DFT results

Fe3O12Ti5 in P1 | r2SCAN+U | calculated smallest valence-to-conduction band separation at the same k-point: 0.76 eV
F3SrTl in P4/nmm | HSE | calculated smallest valence-to-conduction band separation at the same k-point: 4.91 eV
Br13La6Na5O6 in P2, no spin | r²SCAN | calculated smallest valence-to-conduction band separation at the same k-point: 2.29 eV
PRhSe in Pca2_1, no spin | r²SCAN | calculated smallest valence-to-conduction band separation at the same k-point: 1.71 eV
iron(II) oxide in I4_1/acd | r2SCAN+U | calculated smallest valence-to-conduction band separation at the same k-point: 1.62 eV
Rb2SiS3 in C2/m | HSE | calculated smallest valence-to-conduction band separation at the same k-point: 4.00 eV
KMnO2 in Pmmn | r2SCAN+rVV10 | calculated smallest valence-to-conduction band separation at the same k-point: 2.36 eV
O12RaRb4U3 in Amm2, no spin | r2SCAN+rVV10 | calculated smallest valence-to-conduction band separation at the same k-point: 1.57 eV